{"compound": "triclinic C16H11OCl", "space_group": "P1, no. 1", "method": "r²SCAN+rVV10", "mean Bader effective charge QB of C [e]": 0.05, "mean Bader effective charge QB of H [e]": 0.07, "mean Bader effective charge QB of O [e]": -1.21, "mean Bader effective charge QB of Cl [e]": -0.26}
{"compound": "monoclinic K2Cr2GeS6", "space_group": "C2/m, no. 12", "method": "r²SCAN", "electron DOS effective mass [m₀]": 3.4, "Nc at room temperature [cm⁻³]": 1.5e+20, "energy separation to the next conduction band of the same spin [eV]": 0.03, "hole effective mass [m₀]": 2.2, "hole density-of-states effective mass [m₀]": 5.2, "effective density of states in the valence band at room temperature [cm⁻³]": 3e+20}
{"compound": "triclinic CsBe2(HPO4)(PO4)", "space_group": "P-1, no. 2", "method": "r²SCAN", "Pugh's ductility index (B/G)": 1.33, "longitudinal sound velocity [km s⁻¹]": 5.82, "S-wave velocity VS [km s⁻¹]": 3.56, "vm [km s⁻¹]": 3.93, "TD [K]": 508, "κL,min [W/m-K]": 1.4}
{"compound": "triclinic Ca5Y7Al16Cr2Si2O48", "space_group": "P1, no. 1", "method": "r²SCAN+U shifted to the HSE06 gap", "calculated energy difference ΔE (absorption onset minus band gap) [eV]": 0.02, "optical absorption edge at 10 μm⁻¹ (direct transitions only) [eV]": 1.67, "589 nm absorption coefficient due to k-conserving transitions [per μm]": 1.7, "η_max of an ideal 0.5 μm thick solar cell (direct transitions only) [%]": 25.1}
{"compound": "CoNiGa2", "space_group": "P4/mmm", "method": "r²SCAN", "closest Co–Ga contact distance [Å]": 2.49, "closest Ni–Ga contact distance [Å]": 2.49}
{"compound": "monoclinic Na3Ce2AgSe6", "space_group": "C2/m, no. 12", "method": "r²SCAN+rVV10", "hull distance [meV atom⁻¹]": 25, "E_coh per atom [eV atom⁻¹]": 4.10, "ρ [g/cm^3]": 5.09}
{"compound": "triclinic C26H20B2F8N8Pd", "space_group": "P-1, no. 2", "method": "r²SCAN+rVV10 shifted to the HSE06 gap", "optical absorption edge at 1 μm⁻¹ (direct transitions only) [eV]": 3.70, "calculated energy difference ΔE (absorption onset minus band gap) [eV]": 0.08, "optical absorption edge at 10 μm⁻¹ (direct transitions only) [eV]": 4.07, "589 nm absorption coefficient due to k-conserving transitions [per μm]": 0.00, "η_max of an ideal 0.5 μm thick solar cell (direct transitions only) [%]": 0.5}
{"compound": "cubic Li2AuGe", "space_group": "F-43m, no. 216", "method": "r²SCAN", "shear elastic modulus [GPa]": 34.7, "modulus of elasticity [GPa]": 89.7, "Poisson coefficient": 0.29, "ρ [g/cm^3]": 7.99, "hydrostatic bulk modulus [GPa]": 71.7, "universal anisotropy index (5G_V/GR + KV/KR − 6)": 3.9}